DFT results

At the transition-state theory on CCSD(T)//PBE0-D3(BJ) with Lindemann falloff level, the gas-phase reaction Al(CH3)ClF → AlF + CH3Cl (remark: the same calculation in ωB97M-V missed its lab check on main-group rates; a large T1 diagnostic; a bond opens before this saddle, over an unknown barrier) shows a log10 of an upper bound on the rate constant in s⁻¹ at 300 °C, in 100 Pa of N<sub>2</sub> of -26.4.
According to rev-vdW-DF2, Mo(N(CH<sub>3</sub>)<sub>2</sub>)(ads) on Mo(321) has a sum of net atomic Bader charges over the adsorbate of -0.31 e, a work function change upon adsorption at one adsorbate per 1.11 nm² of -0.52 eV and a highest harmonic vibrational frequency of the adsorbate of 2957 cm⁻¹.
According to DFT (r2SCAN), an O vacancy near the interface of SiO2 on relaxed Si0.25Ge0.75(001) (0.1 Å into the Si0.25Ge0.75 from interface 1, total charge 0, reaction: Si-Si + H2 → Si-H + H-Si) (remark: one path at one site in one model; not checked against measurements) has a transition-state energy relative to the isolated neutral site and gas-phase H<sub>2</sub> of 2.21 eV and a final-state energy, E<sub>FS</sub>, with the bare neutral site and H<sub>2</sub> in the gas phase as the energy zero of 0.53 eV.
At the rev-vdW-DF2//r2SCAN+rVV10 level, the reaction [C6H5N]H* + Mo(NtBu)2(NMe2)2 → [C6H5N]Mo(NtBu)2(NMe2)* + HNMe2 (Mo(NtBu)2(NMe2)2 = bis(tert-butylimido)bis(dimethylamido)molybdenum) at a full inhibitor layer of aniline (bound by aniline → C6H6N* + ½ H2; 2.0 per nm²) on pristine W(110) (1.48 nm² supercell) (remark: not checked against measurements; from a constrained structure, not a true saddle) shows a ΔE<sub>TS</sub> (vs. separated reactants) of -0.54 eV and an activation energy E<sub>a</sub> referenced to the adsorbed state of 0.42 eV.
According to HSE06 on r2SCAN geometries, ZnO (space group P6_3mc) doped with 8.8×10²⁰ cm⁻³ of Si replacing 2.08% of the Zn atoms (non-SOC calculation, ordered array of neutral impurities, host at its undoped r2SCAN lattice constants) (remark: not checked against measurements) has a cell volume times rms matrix element of the dopant potential between conduction states separated by 0.60 Å⁻¹ and lying 1.05 eV from the band edge of 44 eV Å³.
According to G₀W₀@r2SCAN + r2SCAN relaxation energies, the point defect C<sub>F</sub> in trigonal YOF (remark: an unsure finite-size correction; the host's gap may be too narrow; not converged with the cell's size; not checked against measurements) has a transition level ε(3+/5+) measured from the VBM of 2.70 eV.
According to ωB97M-V//ωB97X-D3(BJ), the gas-phase dissociative ionization e⁻ + Si(CH2Ph)F3 → SiF3⁺ + CH2Ph + 2 e⁻ (remark: not checked against measurements) has a reaction threshold energy from thermochemistry at 0 K of 12.84 eV.
According to hybrid DFT (HSE06), a Ge dangling-bond site (backing atoms Ge, Ge, O) with incorporated chlorine in the vicinity of the interface of SiO<sub>2</sub> with (001)-oriented Ge (in the germanium, 0.6 Å away from interface 1) (remark: one site in one model) has a total spin moment in charge state 0 of 0.00 Bohr magnetons, a nearest-neighbor distance of the Cl atom, to Ge, charge state 0 of 2.166 angstrom and a q<sub>IAO</sub>(Cl), charge state 0 of -0.25 e.
According to B3LYP-D4/C-PCM with no outer waters, [Ta(C<sub>3</sub>H<sub>2</sub>O<sub>4</sub>)(C<sub>3</sub>H<sub>3</sub>O<sub>4</sub>)(OH)<sub>2</sub>(H<sub>2</sub>O)] in aqueous solution (distorted octahedral, singlet, ligand bound by 3 carboxyl O, protonated at carboxyl O; ligand, in any protonation state: malonate) has a d(O–H) of the most positively charged hydrogen of 0.971 angstrom, a zero-point energy (ZPE) of 448.5 kJ mol⁻¹ and a number of atoms directly bonded to the tantalum atom of 6.
At the DFT (r2SCAN) level, tetragonal (P42/nmc) ZrO2 with Mg on 3.12% of the cation sites and compensating vacancies on 1.56% of the O sites (clamped to the polar phase's (001) plane at -1% biaxial strain, in its own lowest orientation, one quasi-random Zr31MgO63 cell) (remark: the same calculation in r2SCAN+rVV10 missed its lab check) shows a relative energy with respect to the ferroelectric Pca2_1 film of 20.3 meV per formula unit.
At the LAK on r2SCAN geometries level, an In atom (neighbours O at 2.10, 2.14, 2.18, 2.19 and 2.28 Å; nearest metal Ga at 2.97 Å; 5.08 Å from the defect) at an O vacancy (charge +1; the missing O was bonded to 1 In and 2 Ga; nearest metals In at 1.6 Å, Ga at 2.6 Å, Ga at 3.1 Å, Zn at 3.3 Å and Ga at 3.4 Å) in amorphous In-Ga-Zn oxide (In:Ga:Zn = 1:4:1) (remark: a learned potential made the glass; this form is never the stable one in HSE06) shows an atomic s spin population ρ<sub>s</sub> in the PAW sphere of 0.002 electrons, a p-projected spin density integrated over the atomic PAW sphere of 0.000 electrons and a d-projected spin population within the atomic PAW sphere of 0.000 electrons.
According to DFT (r2SCAN), Al<sub>2</sub>O<sub>3</sub> (R-3c) (α-Al2O3 structure type, subjected to tensile hydrostatic stress) (remark: on a k-mesh that may miss the band edges; past the first instability in r2SCAN) has a calculated E<sub>g</sub> at 10% average linear strain of 3.83 eV, a calculated E<sub>g</sub> at 11% average linear strain of 3.58 eV, a calculated E<sub>g</sub> at 12% average linear strain of 3.35 eV, a calculated E<sub>g</sub> at 13% average linear strain of 3.14 eV and a calculated E<sub>g</sub> at 14% average linear strain of 2.98 eV.
According to ωB97M-V//ωB97X-D3(BJ), the gas-phase dissociative ionization e⁻ + IrCp(NMe3) → Ir(NMe3)⁺ (rearranged) + Cp + 2 e⁻ (remark: not checked against measurements) has a reaction threshold energy from thermochemistry at 0 K of 9.41 eV.
According to harmonic transition-state theory on rev-vdW-DF2, the reaction SiH2I* → SiH2* + I* on Si-terminated MnP-type RhSi(011) (axes b < a < c) (remark: this method missed its lab check on barriers) has a lg(k<sub>fwd</sub>/s⁻¹) at 200 °C of 11.6, a lg(k<sub>fwd</sub>/s⁻¹) at 300 °C of 11.8, a lg(k<sub>fwd</sub>/s⁻¹) at 400 °C of 12.0 and a log10 of the reverse rate constant in s⁻¹ at 300 °C, per site at unit coverages of 10.7.
According to ωB97M-V//PBE0-D3(BJ), the gas-phase reaction AlHCl2 → AlHCl + Cl (remark: not checked against measurements) has a molar reaction enthalpy at 298 K of 499.8 kJ mol⁻¹.
According to r2SCAN+rVV10, wurtzite AlN co-doped with Zn (4.17% of cation sites) and Ta (2.08% of cation sites) (fully relaxed, single Al<sub>45</sub>Zn<sub>2</sub>TaN<sub>48</sub> SQS) has an effective number of nearest neighbors of N of 4.0 and a mean bond length around N of 1.895 angstrom.
According to rev-vdW-DF2//r2SCAN+rVV10, BuSH adsorbed on dried amorphous SiO2, with strained, exposed Si and 1.4 free OH per nm² (non-dissociative adsorption, θ = 0.69 nm⁻²) (remark: the same calculation in r2SCAN+rVV10 missed its lab check; one small patch, and a learned potential made the glass; the surface is metastable, as it has a lower form) has an E<sub>ads</sub> (negative for stable adsorption) of -1.13 eV.
At the r2SCAN ΔSCF on r2SCAN+rVV10 geometries level, a C atom (bonded to 2 H, O and C) of gaseous 1-methoxy-2-methyl-2-propanol (Hmmp) (isolated gas-phase molecule) shows a binding energy E<sub>b</sub> of the carbon 1s level with respect to the vacuum level on a scale anchored to one measured peak of 291.91 eV, a C 1s binding energy shift relative to C bonded to 4 H in gas-phase CH<sub>4</sub> of 1.07 eV, a C 1s CLS in the initial-state approximation, relative to C bonded to 4 H in an isolated CH<sub>4</sub> molecule of 1.87 eV and a final-state relaxation contribution to the C 1s chemical shift from carbon bonded to 4 hydrogen atoms in the free CH<sub>4</sub> molecule of -0.80 eV.
At the scalar-relativistic LDA level, an isolated system of one neutral helium atom and one neutral technetium atom (lowest potential curve found, separated-atom asymptote set to zero) (remark: not checked against measurements) shows a pair potential V(r) at r = 2.2 Å of 0.160 eV, a pair potential V(r) at r = 2.4 Å of 0.077 eV and a pair potential V(r) at r = 2.6 Å of 0.032 eV.
According to harmonic transition-state theory on optB88-vdW//rev-vdW-DF2, the dissociation of adsorbed CH<sub>3</sub>NH<sub>2</sub> into adsorbed CH<sub>3</sub> and NH<sub>2</sub> on the Si-terminated Mo<sub>3</sub>Si(110) surface (remark: the same calculation in rev-vdW-DF2 missed its lab check on barriers) has a lg(k<sub>fwd</sub>/s⁻¹) at 200 °C of -7.7, a lg(k<sub>fwd</sub>/s⁻¹) at 300 °C of -4.0, a lg(k<sub>fwd</sub>/s⁻¹) at 400 °C of -1.3, a log10 of the reverse rate constant in s⁻¹ at 300 °C, per site at unit coverages of -9.8 and a log10 γ at 300 °C, γ = reaction probability per gas-surface collision of -10.4.
According to PBEsol ΔSCF on r2SCAN+rVV10 geometries, an Al atom (in CH5AlN; bonded to N and C, and to 3 N of the surface) of the adsorbed product of the step N-AlMe2* + NH3 → N-AlMe(NH2)* + CH4 (earlier: AlMe3 monomer binds at N-H and loses Me as CH4) on β-Si<sub>3</sub>N<sub>4</sub>(0001) surface with 6.0 NH<sub>2</sub> and 6.0 NH groups per nm² (areal coverage of 0.67 per square nanometer) (remark: not checked against measurements; the product may have lower forms) has an Al 2p3/2 BE shift from Al bound to 3 C in gas-phase TMA of -2.42 eV.
According to RPBE//r2SCAN+rVV10, the reaction 1/2 H2(g) → H(surface) on Cu(100) + 11.8 H/nm² (adsorbed on the bare surface) (1.01 nm² surface cell) (remark: r2SCAN+rVV10 missed its lab check) has a mean differential reaction energy over the range from zero to this coverage of -0.02 eV and an incremental reaction energy, averaged from 7.9 per nm² up to this coverage of 0.00 eV.
At the a collision-limit estimate on r2SCAN-D4//PBE0-D3(BJ) level, the gas-phase reaction Sn(OSiMe3)4 → Sn(OSiMe3)3 + OSiMe3 (remark: not checked against measurements) shows an upper-bound log10 k(p→∞) at 200 °C, with k in s⁻¹ of -21.0, an upper-bound log10 k(p→∞) at 300 °C, with k in s⁻¹ of -13.7 and an upper-bound log10 k(p→∞) at 400 °C, with k in s⁻¹ of -8.7.
According to DFT (r2SCAN), B2 ScAg (Pm-3m) (remark: not checked against measurements) has a product of bulk resistivity and electron mean free path, ρ₀λ, for constant mean free path of 9.86 ×10⁻¹⁶ Ω m².